Q: What does HSE06 hybrid DFT give for SnSO4 (stannous sulfate) (No. 62)?
A: The calculated band gap is 5.27 eV.

Task: estimate the r2SCAN meta-GGA result for Ge15SbTa48 (No. 1).
Answer: calculated band gap 0.00 eV

Q: What does HSE06 hybrid DFT give for TeSO5 (P212121)?
A: The calculated band gap is 4.76 eV.

Task: estimate the HSE06 hybrid DFT result for S3V (No. 11).
Answer: calculated band gap 1.54 eV

Task: estimate the PBE0 result for Lu2BiO3Cl3 (P21/m).
Answer: calculated band gap 6.04 eV

Q: What does r2SCANh give for B5C2N3Na2 (No. 20)?
A: The calculated band gap is 1.85 eV.

Task: estimate the HSE06 hybrid DFT result for F6GaLu (No. 148).
Answer: calculated band gap 8.97 eV

Q: What does DD-r2SCANH with spin-orbit coupling give for tetragonal bismuth oxyiodide (No. 129)?
A: The calculated band gap is 2.21 eV.
When it is measured, the band gap is 1.77 eV.

Q: What does HSE06 hybrid DFT give for ordered Hf0.5Zr0.5O2 (No. 4)?
A: The calculated band gap is 5.71 eV.

Q: What does HSE06 hybrid DFT give for CsH2RbSSe (No. 6)?
A: The calculated band gap is 3.85 eV.

Q: What does r2SCAN meta-GGA give for Br4Cl2Na2Th (No. 136)?
A: The calculated band gap is 4.38 eV.

Q: What does HSE06 hybrid DFT give for AgMo2S6Ta (No. 36)?
A: The calculated band gap is 1.32 eV.

Task: estimate the DD-r2SCANH with spin-orbit coupling result for CaCs2P2S6 (No. 14).
Answer: calculated band gap 5.14 eV

Task: estimate the HSE06 hybrid DFT result for ZnSc2GeS6 (P21/c).
Answer: calculated band gap 2.79 eV

Task: estimate the r2SCAN+rVV10 result for HgW2S4 (R32).
Answer: calculated band gap 0.00 eV

Q: What does HSE06 hybrid DFT give for Mo2O4Zn (No. 227)?
A: The calculated band gap is 2.48 eV.

Task: estimate the HSE06 hybrid DFT result for BeHgSi2As4 (I-4).
Answer: calculated band gap 1.68 eV

Q: What does HSE06 hybrid DFT give for ordered Sn0.75Ge0.25O2 (No. 15)?
A: The calculated band gap is 3.23 eV.

Q: What does r2SCAN meta-GGA give for B10Hf4PbSnZr2 (No. 156)?
A: The calculated band gap is 0.00 eV.

Q: What does HSE06 hybrid DFT give for LuMoO3 (No. 62)?
A: The calculated band gap is 2.79 eV.

Q: What does r2SCAN meta-GGA give for GeN4Si2 (No. 11)?
A: The calculated band gap is 4.28 eV.

Q: What does r2SCAN meta-GGA give for CsLa12Zn6Ge5AsO13 (P2/m)?
A: The calculated band gap is 0.00 eV.

Task: estimate the HSE06 hybrid DFT result for Al2MgSe4 (No. 82).
Answer: calculated band gap 3.78 eV

Task: estimate the HSE06 hybrid DFT result for Al4SnO8 (C2/m).
Answer: calculated band gap 4.37 eV